{"compound": "anti-CdI2-type tantalum hemicarbide", "system": "Gd_Ta, 1 out of 18", "method": "DFT (PBEsol)", "cell parameter a [angstrom]": 3.116, "lattice constant c [angstrom]": 4.953, "mean dopant–neighbour distance over the 3 closest atoms [angstrom]": 2.342, "relative change in volume per atom [%]": 2.057}
{"compound": "Mg2CdZn2Te5 (magnesium cadmium zinc telluride)", "space_group": "#119", "system": "(100) facet, 6.7-Å-thick slab", "method": "DFT (PBEsol)", "theoretical energy gap [eV]": 1.56}
{"compound": "B5PAs3Sb(11-20)", "space_group": "#160", "system": "6.8-Å-thick slab", "method": "MS-PBEl", "remark": "doubtful: it includes the strain energy of another functional's geometry", "surface energy per unit area [J/m^2]": 1.26}
{"compound": "potassium uranate", "space_group": "#139", "system": "V_U⁰, 35-atom cell, chemical potentials of the pure elements", "method": "r2SCAN meta-GGA", "formation energy [eV]": 21.51}
{"compound": "spinel FeV2O4", "system": "Ti_V, 1 out of 8", "method": "BEEF-vdW", "remark": "doubtful: it includes the strain energy of another functional's geometry", "substitution energy E_sub [eV]": -1.64}
{"compound": "Si5CGe4", "space_group": "#82", "system": "Si_Ge⁰, 40-atom host supercell", "method": "HSE06 hybrid DFT", "theoretical largest energy gap near the Fermi level [eV]": 1.138, "theoretical highest occupied to lowest unoccupied eigenvalue gap [eV]": 1.138}
{"compound": "Pt2In3 intermetallic", "space_group": "#164", "system": "Tl_In (11-fold site), 1 out of 18", "method": "DFT (PBEsol)", "substitution energy E_sub [eV]": 0.87}
{"compound": "Nb4V2Mo3", "space_group": "P-3m1", "system": "(11-20) surface, 4.5 Å film", "method": "r2SCAN+SOC", "theoretical energy gap [eV]": 0.00}
{"compound": "In2Ga6N7Sb", "space_group": "Pm", "system": "C substituting for N (site 5 of 7), 1 in 14", "method": "r2SCAN meta-GGA", "mean density of states in a window of roughly ±0.4 eV centred on E_F [states/eV per atom]": 0.074}
{"compound": "Ga3Bi2SbSe6Te3", "space_group": "P31m", "method": "r2SCAN-L", "mean density of states in a window of roughly ±0.4 eV centred on E_F [states/eV per atom]": 0.095}
{"compound": "NbTi2Mo2S10 (niobium titanium molybdenum sulfide)", "space_group": "#8", "method": "DFT-LDA", "mean density of states in a window of roughly ±0.4 eV centred on E_F [states/eV per atom]": 0.542}
{"compound": "CaPb2Te3 (calcium lead telluride)", "space_group": "#71", "system": "(010) facet, 9.6-Å-thick slab", "method": "r2SCAN meta-GGA", "surface energy per unit area [J/m^2]": 0.29}
{"compound": "ordered Sr0.5Ca1.5Zn(110)", "space_group": "#99", "system": "5.3-Å-thick slab", "method": "DFT (PBEsol)", "work function Φ [eV]": 2.81}
{"compound": "V3C2Si", "space_group": "#194", "system": "As_Si, 1 out of 8", "method": "HSE06 hybrid DFT", "mean density of states in a window of roughly ±0.4 eV centred on E_F [states/eV per atom]": 0.506}
{"compound": "Zr2CoGa", "space_group": "P21/m", "system": "(010) surface, 3.7 Å film", "method": "DFT-LDA", "remark": "doubtful: it includes the strain energy of another functional's geometry", "surface energy per unit area [J/m^2]": 2.11}
{"compound": "Mg3Y2Cu intermetallic", "space_group": "#166", "system": "V_Y⁰, 24-atom cell, chemical potentials of the pure elements", "method": "HSE06 hybrid DFT", "remark": "doubtful: it includes the strain energy of another functional's geometry", "formation energy [eV]": 1.85}
{"compound": "CrGaSe3 (chromium gallium selenide)", "space_group": "#36", "system": "isolated sheet, 1L", "method": "DFT-LDA", "total magnetic moment per atom [Bohr magnetons per atom]": 0.60}
{"compound": "HfPdGe (hafnium palladium germanide)", "space_group": "#62", "method": "DFT (PBEsol)", "G_Hill [GPa]": 85.16, "Hill-averaged Young's modulus [GPa]": 219.4, "maximum phonon frequency at Γ (simulation cell) [1/cm]": 250.9, "Poisson's ratio ν_H in the Hill approximation": 0.288, "polycrystalline longitudinal elastic wave velocity v_l [km s⁻¹]": 4.877, "transverse acoustic velocity v_T in polycrystalline form [km s⁻¹]": 2.660}
{"compound": "ordered Hf3.5Zr0.5N3", "space_group": "#6", "system": "V_N⁰ (site 5 of 6), 28-atom cell, chemical potentials of the pure elements", "method": "r2SCAN-L", "remark": "doubtful: it includes the strain energy of another functional's geometry", "formation energy [eV]": 3.63}
{"compound": "MgCu2Se2 (magnesium copper selenide)", "space_group": "#166", "system": "(11-20) facet, 15.7-Å-thick slab", "method": "MACE-MPA-0 (machine-learned potential)", "surface energy per unit area [J/m^2]": 0.40}
{"compound": "MgCdI4", "space_group": "R-3m", "system": "Al substituting for Cd, 1 in 4", "method": "r2SCAN+D3(BJ)", "remark": "doubtful: the moment doesn't fit the electron count, so bands are partly filled on this k-mesh", "net spin magnetic moment per cell [μ_B]": 0.778, "maximum local spin moment [μ_B]": 0.359}
{"compound": "FePt3Ga intermetallic", "space_group": "#15", "system": "(001) facet, 6.6-Å-thick slab", "method": "DFT (PBEsol)", "work function Φ [eV]": 5.15}
{"compound": "ScAlGe (scandium aluminum germanide)", "space_group": "#129", "method": "PET-MAD-S 1.6 (machine-learned potential)", "atomic volume [Å³ per atom]": 18.0}
{"compound": "ordered SrMg0.8Zn0.2(101)", "space_group": "#123", "system": "11.9-Å-thick slab", "method": "MACE-MPA-0 (machine-learned potential)", "surface energy per unit area [J/m^2]": 0.49}
{"compound": "Mg3Nb6O11 (magnesium niobium oxide)", "space_group": "#164", "system": "vanadium substitutional on Mg (4-fold site), 1 out of 6", "method": "DFT (PBEsol)", "remark": "doubtful: the moment doesn't fit the electron count, so bands are partly filled on this k-mesh", "net spin magnetic moment per cell [μ_B]": 1.875, "maximum local spin moment [μ_B]": 1.461}
{"compound": "HfTi3Ni4Si4", "space_group": "P-43m", "system": "neutral Ni-on-Ti antisite, 24-atom cell", "method": "WC", "remark": "doubtful: the moment doesn't fit the electron count, so bands are partly filled on this k-mesh", "theoretical highest occupied to lowest unoccupied eigenvalue gap [eV]": 0.000}
{"compound": "ordered Si0.5Ge0.5", "space_group": "#8", "method": "r2SCAN meta-GGA", "atomic volume [Å³ per atom]": 21.3}
{"compound": "Ba2LiCuAs2 (barium lithium copper arsenide)", "space_group": "#38", "method": "sX-LDA", "theoretical energy gap [eV]": 0.62}
{"compound": "BaPtSn3 intermetallic", "space_group": "#107", "system": "Sb_Sn (8-fold site), 1 out of 15", "method": "vdW-DF3-opt2", "remark": "doubtful: it includes the strain energy of another functional's geometry", "substitution energy E_sub [eV]": 0.11}
{"compound": "AuCu2Zn", "system": "(110) film, about 9 Å thick ({101} on the underlying tetragonal axes), with Hg for the outermost Au", "method": "DFT-LDA", "remark": "doubtful", "work function Φ [eV]": 4.95}
{"compound": "CoSeBr", "space_group": "#59", "system": "isolated sheet, 2 monolayers", "method": "HISS", "remark": "doubtful: the run may have ended in a false, metastable or unconverged electronic or spin state", "maximum local spin moment [μ_B]": 0.689}
{"compound": "Ca2NCl", "space_group": "P63/mmc", "system": "neutral Cl vacancy, 32-atom cell, from the pure elements", "method": "DFT-LDA", "remark": "doubtful: it includes the strain energy of another functional's geometry", "formation energy [eV]": 5.17}